Simulation summary

## aqueous conversion of [Cu(H2O2)(O2)(H2O)4]⁺ (octahedral, triplet, ligand bound by 1 O and 1 OH, protonated at O and coordinated O) to [Cu(H2O2)(O2)(H2O)3]⁺ (octahedral, singlet, ligand bound by 2 O and 1 OH, protonated at O and coordinated O), balanced by liquid water; ligand, in any protonation state: peroxide
PBE0-D3(BJ)/SMD//B3LYP-D4 with no outer waters results
remark: not checked against measurements; a ligand is largely a radical, so the oxidation state is only formal
change in standard Gibbs free energy at 25 °C: 80.5 kJ mol⁻¹